r2SCAN gives Cd2HgZnSe2S2 (Pmm2) a mean electron mass of 0.10 electron masses.